Calculated properties

fluorinated monoclinic HfO2(-111), with 18.3 F per nm², C atom (bonded to H, 2 C and Zr; one of 5 alike) of intact adsorbed ZrCp(NMe2)3, coverage 0.76 per nm²
functional: HSE06 ΔSCF on r²SCAN+rVV10 geometries
remark: its lab check passed, but had no case like this; the surface is metastable, as it has a lower form; partly dissociated, with a bond stretched by over 18%; a bond of the surface opens
C 1s BE (vs. E$_{vac}$ of the adsorbate-free surface, one-point calibration to experiment): 291.26 eV